DFT results

formula & symmetry & case & theory & density of states within about 0.4 eV of the Fermi energy [states/eV per atom] \\
\hline
Sb$_3$B$_5$N$_8$ & P3m1 & on the lattice of Al3B5N8 & PBE+D3(BJ) & 0.118 \\